With r2SCAN meta-GGA, we obtain for monoclinic LN (C2/c, #15) a calculated VBM–CBM gap of 4.06 eV. In experiments on LiNbO3 (R3c), the band gap is 4.0 eV (approximate).